First-principles data

crystal; system; functional; remark; ionization energy of occupied level 2, counted from the highest, degenerate levels grouped [eV]; ionization energy of occupied level 3, counted from the highest, degenerate levels grouped [eV]; ionization energy of occupied level 4, counted from the highest, degenerate levels grouped [eV]; ionization energy of occupied level 5, counted from the highest, degenerate levels grouped [eV]; ionization energy of occupied level 6, counted from the highest, degenerate levels grouped [eV]; ionization energy of occupied level 7, counted from the highest, degenerate levels grouped [eV]
gaseous Mg(iPr-amd)2; name: bis(N,N'-diisopropylacetamidinato)magnesium; G0W0@ωB97X-D3(BJ)//ωB97X-D3(BJ); not checked against measurements; 7.4; 9.3; 10.1; 10.3; 10.9; 11.8